DFT results

F on O's site in Al4CO4 (space group Cmc21) (site 4a at 0 0.44 0.7) was studied in r2SCAN with HSE06 band edges, where its number of unpaired electrons (q = +1) equals 0.00, its number of unpaired electrons (q = 0) equals 1 and its number of unpaired electrons (q = -1) equals 0.00.
Within r2SCAN, a Be–N defect pair (Be_C–N_C) in cubic diamond (C) is found to have an Eb (Be_C^{0} + N_C^{+} ⇌ (Be_C-N_C)^{+}, energy released on pairing) of 2.48 eV, an Eb (Be_C^{-} + N_C^{+} ⇌ (Be_C-N_C)^{0}, energy released on pairing) of 3.28 eV and an Eb (Be_C^{2-} + N_C^{+} ⇌ (Be_C-N_C)^{-}, energy released on pairing) of 4.22 eV.
Within r2SCAN, electron self-trapping in Al1 As1 Se1 Zn1 (space group R3m) (remark: no self-trapped carrier was found) is found to have an energy gain upon self-trapping of 0.00 eV.
The (101) surface of LaIr2Ge2 (space group P4/nmm) (ending in half a plane of La over IrGe) was studied in r2SCAN, where its mean in-plane tensile surface stress equals 2.3 N/m.
A dilute Ta solute on Y's site in AlB2-type YB2 (space group P6/mmm) was studied in r2SCAN (remark: with a chemical potential of -0.08 eV for the replaced atom), where its heat of solution ΔH_sol from the pure element equals -0.40 eV.
Within PBE0, an Al–Ga defect pair (Al_Hf–Ga_Hf) in ordered Hf0.5Zr0.5O2 (space group Pc) (an ordered alloy) (remark: the host may rearrange around Al_Hf–Ga_Hf(0)) is found to have an Eb (Al_Hf^{0} + Ga_Hf^{0} ⇌ (Al_Hf-Ga_Hf)^{0}, energy released on pairing) of 1.69 eV.
Within HSE06, a (110)-oriented surface of Al1 Mn1 Si1 (space group I4mm) (Al1 Mn1 Si1-terminated, with Al1 Mn1 Si1 beneath, from the bulk band edges) is found to have an electron affinity χ of 2.84 eV.
Within HSE06, N at the O position in Ba1 Nb1 O6 Sb1 (space group P-31c) is found to have a triple donor level (3+/2+) above Ev of 0.26 eV, a triple donor level (3+/2+) below Ec of 3.95 eV, a double donor level (2+/+) above Ev of 1.64 eV, a double donor level (2+/+) below Ec of 2.56 eV, a donor level (+/0) above Ev of 1.97 eV and a donor level (+/0) below Ec of 2.24 eV.
F at the S position in Cu2 S2 Se2 Si1 Zn1 (space group C2) was studied in r2SCAN with HSE06 band edges, where its transition level (+/−) above Ev equals 1.45 eV and its transition level (+/−) below Ec equals 0.61 eV.
Vanadium at the Ga position in Ba1 Ga1 Nd1 O4 (space group P2_12_12_1) (in the growth that favours it most) was studied in r2SCAN with HSE06 band edges, where its defect formation energy of the -4 charge state for EF at the valence band edge equals 20.09 eV.
Within HSE06, a (100)-oriented surface of Ba2 In1 O6 Ru1 (space group Fm-3m) (O-terminated, with 2 Ba beneath, from the bulk band edges) is found to have an electron affinity χ of 1.74 eV.
Within HSE06, the (001) surface of SrCu2F8 (space group I422) (ending in half a plane of Cu over 4 F, from the bulk band edges) is found to have an IP of 11.18 eV.